Calculations on the (0001) surface plane of kawazulite (Bi2Te2Se) (Te termination above Bi) with r2SCAN+rVV10 yield a calculated surface gap of 0.54 eV.

Calculations on a Mg-site vacancy (V_Mg) in ordered Mg0.2Cd0.8Te [R3m] with r2SCAN+rVV10 with HSE06 band edges yield a number of singly occupied orbitals in the +2 charge state of 0.00, a number of singly occupied orbitals in the -1 charge state of 1 and a number of singly occupied orbitals in the -2 charge state of 0.00.

With r2SCAN meta-GGA, we obtain for the (01-15) surface of Ba3(PO4)2 [R-3m] (ending in 3 O over O, from the bulk band edges) an ionization energy of 6.4 eV.

With r2SCAN meta-GGA, we obtain for a (0001)-oriented Fe6ScGe4 surface [R-3m] (Ge termination above 3 Fe) a Fe magnetic moment (topmost sites, within atomic spheres) of 2.89 μ_B.

Calculations on a (2 0 -1)-oriented RuZnSr2O6 surface [C2/m] (a half-occupied layer of Zn termination above SrO2) with r2SCAN meta-GGA yield a direction-averaged surface stress (tensile positive) of -0.5 N/m.

Calculations on a hole trapped by its own lattice distortion in ordered Zr0.75Ti0.25O2 [I-42m] with r2SCAN meta-GGA yield a polaron stabilization energy of 0.44 eV, a level position above the VBM of 1.48 eV, a structural distortion energy ΔE_dist of 1.04 eV and a barrier height for site-to-site hopping of 0.23 eV.

With r2SCAN meta-GGA, we obtain for a (0 0 1)-oriented Au2BaO4 surface [I41/a] (a half-occupied layer of Au termination above 2 O) an Au surface-atom displacement along the outward normal, referenced to the slab center of -0.86 Å.

Calculations on a (1 0 0)-oriented Bi4RhLa2 surface [P-4m2] (LaBi2 termination above LaRhBi2) with r2SCAN+rVV10 yield a vacuum work function of 3.9 eV.

Calculations on a random alloy of Y0.875Gd0.125TiO3 [Pnma] with r2SCAN+U yield an E_form of -3.6 eV/atom.

Calculations on a neutral Se-site vacancy (V_Se) in ordered ZnTe0.25Se0.75 [R3m] (3a site (0, 0, 0.06), Se-rich conditions) with r2SCAN+rVV10 yield a formation energy E_f of 3.9 eV.

With r2SCAN meta-GGA, we obtain for a neutral Sr vacancy in SrHgPb [P63mc] (Sr-rich) a formation energy E_f of 2.2 eV.

With r2SCAN meta-GGA, we obtain for a (0 1 1)-oriented ordered Hf1.5Ti0.5N surface [Amm2] (a half-occupied layer of Hf termination above Hf, N and Hf and, on the other side, a half-occupied layer of Hf termination above N and Ti) an average surface energy of 2.58 J/m² and a tensile surface stress averaged over both faces and all in-plane directions of 3.0 N/m.

With r2SCAN meta-GGA, we obtain for a (1 1 2)-oriented In7MgBa2 surface [P-4m2] (2 In termination above Ba2MgIn3) a vacuum work function of 3.6 eV.

With r2SCAN with HSE06 band edges, we obtain for substitutional Pm on the Cu site (Pm_Cu) in ZnCu2SiTeS3 [Cm] (remark: further charges may be stable) an emission linewidth at room temperature for hole capture by the +1 charge state of 0.28 eV.

With r2SCAN+rVV10 with HSE06 band edges, we obtain for substitutional Sn on the In site (Sn_In) in CuAu-I ordered In0.5Ga0.5As (in the growth environment that most promotes this defect) a defect formation energy at the valence band maximum (q = +1) of -0.46 eV and a defect formation energy at the valence band maximum (q = 0) of 0.24 eV.

With r2SCAN meta-GGA, we obtain for a (10-10)-oriented Al3Pd2RhZr3 surface [P-62m] (Zr termination above Pd) a Zr surface-atom displacement along the outward normal, referenced to the slab center of -0.23 Å.